compound; space group; case; theory; remark; top zone-centre optical mode [cm-1]
AlB2-type WB2; P6/mmm; -; PET-OMat-S (machine-learned potential); without LO-TO splitting; 813
ordered HgS0.5Se0.5; P3m1, no. 156; +2% strain applied along the [0001] axis; GGA-PBEsol; without LO-TO splitting; 240
omega-phase titanium; -; -; CHGNet 0.3.0 (machine-learned potential); without LO-TO splitting; 81
HfTiNb2Si8; Imm2; -; MACE-MPA-0 (machine-learned potential); without LO-TO splitting; 412